Calculated properties

r²SCAN+U+rVV10 predicts that orthorhombic SnVF₈ (Pmna) has a crystal density of 4.18 g/cm3 and a ΔE vs. competing phases of 26 meV per atom. r²SCAN predicts that trigonal Sc₂MoC₂Se (P3̄m1) has a volume per atom of 14 A^3/atom. r²SCAN, from the optical spectrum gives rhombohedral Ca₃YO₄ (R3̄m) a free-carrier plasma energy of 2.33 eV. r²SCAN predicts that cubic Rh₃In₃Ge₄ (Im3̄m) has a volume per atom of 18 A^3/atom. HSE gives triclinic BiNOF₆ (P1̄) a calculated energy band gap of 4.8 eV. G₀W₀@r²SCAN gives hexagonal TaBeSi (P6₃/mmc) an excited-electron lifetime at 2 eV from one-shot GW of 8.2 fs, a λ_IMFP of electrons at an energy of 2 eV (G0W0) of 4.8 nm, a λ_IMFP of electrons at an energy of 5 eV (G0W0) of 1.5 nm, a quasihole lifetime at 2 eV from one-shot GW of 11.1 fs and a hole λ_inel (2 eV, G₀W₀) of 6.3 nm. r²SCAN predicts that Lu5In5Te8Se2 (R-3m) has a volume per atom of 32 A^3/atom. r²SCAN+rVV10 gives Sr3PbS4 (I4/mmm) a volume per atom of 27 A^3/atom. r²SCAN, Reuss's bound at 300 K gives orthorhombic CdAl₂S₄ (cadmium thioaluminate) (Cmcm) a bulk modulus in the Reuss approximation at T = 300 K from the r2SCAN meta-GGA of 27.6 GPa. As measured, CdAl2S4 (defect chalcopyrite, I-4) has a bulk modulus of 44.6 GPa (second-order Birch-Murnaghan fit, high-pressure X-ray diffraction). r²SCAN gives monoclinic Gd₃ScO₆ (P2₁/c) a min. optical phonon freq. (Γ point) of 54 cm-1. Boltzmann equation in r²SCAN predicts that HgZn2Sb3 (Pbca) has a r2SCAN BTE coherent share of κ_lat at 300 K of 24.19 %, a mean ratio of phonon line width to phonon frequency at 300 K (DFT-BTE, r2SCAN) of 5.47 % and a BTE-calculated mean phonon thermal conductivity κph at 300 K using the r²SCAN functional of 0.63 W/(m·K). r²SCAN with the gap of HSE06, with independent particles gives rhombohedral YAgZnTe₃ (R3m) a n_max at 1550 nm of 2.90.